DFT results

- interstitial C near the nitrided SiO2/4H-SiC(11-20) interface, a-SiO2 at 0.9 Å from interface 2, charge state +2: 1 N, charge state -2: 1 H + 1 O + 2 Si: HISS (remark: one site in one model; shallow levels aren't counted; the defect moves or rebonds away from this site) most stable defect charge state at the valence-band edge of 4H-SiC 2 e, stable charge state for E_F at the 4H-SiC conduction band minimum -1 e